Computed values

| formula | case | functional | remark | lowest principal elastic dipole moment (positive sign: defect expands the lattice) [eV] | intermediate eigenvalue of the elastic dipole tensor (positive for lattice expansion) [eV] | largest principal value of the elastic dipole tensor (positive for lattice expansion) [eV] |
|---|---|---|---|---|---|---|
| ε-CoSi | Co on the Si site (Co(Si)) | DFT-r2SCAN | not checked against measurements | 2.3 | 2.3 | 8.3 |